Crystal	Case	Theory	Remark	Result
Zn(C2H5)2F(a) + MoF4(a) → Mo(C2H5)F4(a) + Zn(C2H5)F(a) on a Mo(110) surface	-	harmonic transition-state theory on RPBE//rev-vdW-DF2	the barrier may be far too high, as the path may not begin at the reactant's lowest pose; only an estimate, as no saddle converged	log₁₀(k_−1/s⁻¹), reverse step, per site with θ = 1 for each reacting adsorbate, T = 300 °C 3.9
the reaction RuH(PF2)2(PF3)2* → Ru(PF2)2(PF3)2* + H* on Ru(0001)	-	harmonic transition-state theory on optB88-vdW//rev-vdW-DF2	the same calculation in rev-vdW-DF2 missed its lab check on barriers	log₁₀(k_−1/s⁻¹), reverse step, per site with θ = 1 for each reacting adsorbate, T = 300 °C 11.0
H2* → 2 H* on EtCp/Ir(111) at 2.5 EtCp nm⁻²	cell cross-section 1.61 nm^2	harmonic transition-state theory on rev-vdW-DF2	this method missed its lab check on clean surfaces' barriers; the saddle is mainly another motion than the bond's breaking	log₁₀(k_−1/s⁻¹), reverse step, per site with θ = 1 for each reacting adsorbate, T = 300 °C 3.7; log10 of the unblocked reaction probability per gas-surface encounter at 300 °C (no blocking by the layer) -4.4
dissociation of adsorbed SiH4 into adsorbed SiH3 and H on the Si-terminated C54-TiSi2(111) surface precovered with 3.7 N(CH3)2/nm²	cell cross-section 1.36 nm^2	harmonic transition-state theory on r2SCAN+rVV10//rev-vdW-DF2	the same calculation in rev-vdW-DF2 missed its lab check on clean surfaces' barriers; the barrier may be far too high, as the top wasn't joined to the reactant; no saddle, as the path falls straight to the products	log₁₀(k_−1/s⁻¹), reverse step, per site with θ = 1 for each reacting adsorbate, T = 300 °C 5.9; log10 of the unblocked reaction probability per gas-surface encounter at 300 °C (no blocking by the layer) -4.9
the reaction Al(CH2CHCH2)(C2H5)2* → Al(C2H5)2* + CH2CHCH2* on Al/Co-terminated CoAl(110)	-	harmonic transition-state theory on optB88-vdW//rev-vdW-DF2	the same calculation in rev-vdW-DF2 missed its lab check on barriers; the saddle has no imaginary mode on a rigid slab	log₁₀(k_−1/s⁻¹), reverse step, per site with θ = 1 for each reacting adsorbate, T = 300 °C 11.1; log10 of the probability of reaction per surface impingement from the gas at 300 °C 0.0
the reaction Si3H8* → SiH3SiH2* + SiH3* on Si-terminated hexagonal MoSi2(10-11)	-	harmonic transition-state theory on r2SCAN+rVV10//rev-vdW-DF2	the same calculation in rev-vdW-DF2 missed its lab check on barriers; a bond is so stretched that an adsorbate may be little more than its pieces; a lower path, on which other bonds change too, may exist; further bonds break past the saddle	log₁₀(k_−1/s⁻¹), reverse step, per site with θ = 1 for each reacting adsorbate, T = 300 °C -10.6
the reaction MoOCl4* + SiH3* → MoOCl3* + SiH3Cl* on Si-terminated Mo5Si3(110)	-	harmonic transition-state theory on optB88-vdW//rev-vdW-DF2	the same calculation in rev-vdW-DF2 missed its lab check on barriers; a bond is so stretched that an adsorbate may be little more than its pieces; further bonds break past the saddle	log₁₀(k_−1/s⁻¹), reverse step, per site with θ = 1 for each reacting adsorbate, T = 300 °C -3.4
the reaction CHC* → CH* + C* on Al/Sc-terminated Al3Sc(111) precovered with 13.8 N per nm²	1.16 nm² cell	harmonic transition-state theory on rev-vdW-DF2	this method missed its lab check on clean surfaces' barriers; the surface itself rearranges; the layer rearranges into a higher form than its reference, and a lower one may exist; an adsorbed state may be short-lived; an adsorbed atom has sunk below the surface; the layer has a lower arrangement that the search missed; the barrier may be too high, as the path starts above the reactants' lowest state; counts from the reactant's rearranged layer; the top may be too high, as its layer is in a higher form than the reactant's; the layer is metastable	log₁₀(k_−1/s⁻¹), reverse step, per site with θ = 1 for each reacting adsorbate, T = 300 °C -6.2